First-principles data

- bare Ru(0001) vs. a-SiO₂ (4.1 OH/nm²), initial uptake of dicobalt hexacarbonyl tert-butylacetylene with no inhibitor, at 10 Pa precursor: transition-state theory on r2SCAN+rVV10 (no better than guessing on published processes) (remark: this method missed its lab check on sticking probabilities; first steps on ideal surfaces, not a film's selectivity; one patch of a glass that a learned potential made; the limits are for a further step that takes 1 s or no time; the slab has a lower form; this approach missed its lab check on selectivity; uptake on Ru(0001) may be too high; uptake on SiO2 may be too low) lower limit of log10 of the uptake rate on Ru(0001) over that on SiO2 (150 °C) 12.2, lower limit of log10 of the uptake rate on Ru(0001) over that on SiO2 (250 °C) 11.2, upper limit of log10 of the uptake rate on Ru(0001) over that on SiO2 (150 °C) 14.8, upper limit of log10 of the uptake rate on Ru(0001) over that on SiO2 (250 °C) 12.8